Crystal & System & Method & Remark & Mean Al ECoN & Average bond length around aluminum [Å] & Average net Bader charge per Al atom [e] & Distance between the two closest Al atoms [Å] & Minimum distance between Al and the oxygen vacancy [Å] & Change in bond vectors far from the dopant atoms (mean) [Å] \\
\hline
a free-standing (110) film of 6 cation layers cut from rutile (P42/mnm) TiO2 & 2×1 cell, bare, doped with 2 Al for Ti and 1 O vacancy per 38 Å² cell, dopants in the second cation layer & r2SCAN+rVV10 & not checked against measurements & 4.85 & 1.845 & 2.50 & 3.15 & 2.20 & 0.02 \\